Simulation summary

Formula, Space group, Case, Functional, Remark, Result
Ta₂W₂Se₇Te, P1, "chlorine atom occupying a selenium lattice site (site 6 of 7), 1 in 14", optB88-vdW, doubtful, density of states within about 0.4 eV of the Fermi level 0.399 states/eV per atom
FeSi-type AuBe, -, "indium atom occupying a gold lattice site, 25% In", r2SCAN meta-GGA, -, density of states within about 0.4 eV of the Fermi level 0.212 states/eV per atom
Pt₃CuAl₄, R3, -, r2SCAN meta-GGA, -, density of states within about 0.4 eV of the Fermi level 0.205 states/eV per atom
ordered Sn₀.₁Ge₀.₉, Cm, "neutral germanium vacancy (site 5 of 9), 30-atom cell", GGA-PBEsol, -, density of states within about 0.4 eV of the Fermi level 0.221 states/eV per atom
Y2CH2, P-3m1, "B substituting for C, 1 in 6", vdW-DF-C09, -, density of states within about 0.4 eV of the Fermi level 0.329 states/eV per atom
HfNb₃Al₂C₂, P3m1, -, rev-vdW-DF2, -, density of states within about 0.4 eV of the Fermi level 0.344 states/eV per atom
Ba₂LaAg₃O₇, Pmmm, "nitrogen atom occupying an oxygen lattice site (site 1 of 4), 7.14% N", GGA-PBE, -, density of states within about 0.4 eV of the Fermi level 0.347 states/eV per atom
marcasite FeTe₂, Pnnm, "cobalt atom occupying an iron lattice site, 25% Co", r2SCAN meta-GGA, -, density of states within about 0.4 eV of the Fermi level 0.543 states/eV per atom
TaMo₂SnSe₆S₂, P6̄m2, -, DFT-LDA, -, density of states within about 0.4 eV of the Fermi level 0.343 states/eV per atom; energy of mixing from TaMo2SnS8 and TaMo2SnSe8 in the P-6m2 structure 7.264 meV/atom
LaThRu₆B₄, P6/mmm, -, GGA-PBEsol, -, density of states within about 0.4 eV of the Fermi level 0.691 states/eV per atom; shear modulus (Hill average) 104.8 GPa; Young's modulus (Hill average) 274.4 GPa; elastic constant C11 400.9 GPa; elastic constant C12 178.2 GPa; elastic constant C13 156.1 GPa
Ni₆In₂BiSb, Pmm2, "manganese atom occupying a nickel lattice site (next to 1 Bi, 2 In, 6 Ni and 2 Sb), 16.7% Mn", GGA-PBEsol, -, density of states within about 0.4 eV of the Fermi level 0.718 states/eV per atom; spin polarisation near the Fermi level -15.23 %; net spin moment of the cell 3.052 μB; largest spin moment on one atom 2.346 μB
Sn, P63/mmc, "Sb substituting for Sn (site 1 of 2), 3.12% Sb", SCAN, -, density of states within about 0.4 eV of the Fermi level 0.151 states/eV per atom